Computed values

At the r2SCAN+U level, InCr2W2O3F9 [R32] shows a spontaneous weak-ferromagnetic magnetisation μ_0M of 58.8 mT.
According to r2SCAN+U, orthorhombic lanthanum orthochromite has a spontaneous weak-ferromagnetic magnetisation μ_0M of 7.4 mT.
At the r²SCAN level, perovskite calcium manganese oxide [Pnma] shows a spontaneous weak-ferromagnetic magnetisation μ_0M of 17.1 mT.
According to r2SCAN+U, Sr2CrOsO6 [P4/mcc] has a spontaneous weak-ferromagnetic magnetisation μ_0M of 16.7 mT.